Calculated properties

crystal, space group, theory, ħω_p [eV], r.m.s. Fermi speed [×10⁵ m/s], electrical resistivity times electron MFP [×10⁻¹⁶ Ω m²], minimum unscreened plasma frequency [eV], largest principal value of ωp [eV], ρλ along the most favorable axis [×10⁻¹⁶ Ω m²]
La2Cu7Al, P-4m2, r2SCAN, 4.50, 5.23, 13.4, 3.18, 5.04, 10.6
La₃PSe₂, "P3̄m1, No. 164", r²SCAN+rVV10, 4.51, 6.92, 17.4, 4.44, 4.64, 16.6
MgRh₂Al₃, "Cmcm, No. 63", r2SCAN, 6.00, 9.66, 13.8, 5.13, 6.65, 11.9
TbFeSi, P4/nmm, r2SCAN, 1.92, 1.83, 28.6, 1.83, 2.08, 25.2